[r²SCAN] YZr4N4 [C2/m], (101) slab: work function = 2.76 eV
[r²SCAN] Ta2W5 [R-3m], (11-20) slab: work function = 4.81 eV
[r²SCAN] EuAu2Hg [Cmcm], (110) slab: work function = 4.13 eV
[r²SCAN] Zr4Zn2O [Fd-3m], (100) slab: work function = 3.77 eV
[r²SCAN] ZrWTc2 [Fm-3m], (211) slab: work function = 3.76 eV
[r²SCAN] LiRh2Sb [Fm-3m], (110) slab: work function = 4.31 eV
[r²SCAN] HfPt3 [Pmmn], (001) slab: work function = 5.29 eV
[r²SCAN] ScHfN2 [C2/m], (31-1) slab: work function = 1.88 eV